At the r²SCAN level, GaAlNAs (space group R3m) shows a formation energy per atom of -0.39 eV atom⁻¹.